Calculated properties

At the r²SCAN level, N on O's site in amorphous InGaZnO4 (charge -1, as a nitride ion, with N bonded to Zn at 1.89 Å, In at 2.00 Å, In at 2.04 Å) (remark: a learned potential made the glass; in a larger cell the conduction band may take its electrons) shows an ω_max of the defect (harmonic, host fixed) of 743 cm⁻¹ and a net Bader charge of that nitrogen atom of -1.47 e.